When gaseous MeNO2⁺ (doublet, cation of: nitromethane) is calculated with ωB97X-D3(BJ), the lowest integrated spin density on a single O atom (Hirshfeld partitioning) is 0.01 and the highest oxygen atomic spin population (Hirshfeld) is 0.90.
When gaseous TeO2Br2⁺ (doublet, cation of: dibromodioxotellurium) is calculated with ωB97X-D3(BJ), the lowest integrated spin density on a single O atom (Hirshfeld partitioning) is 0.01, the highest oxygen atomic spin population (Hirshfeld) is 0.93, the lowest integrated spin density on a single Br atom (Hirshfeld partitioning) is -0.01 and the highest bromine atomic spin population (Hirshfeld) is 0.04.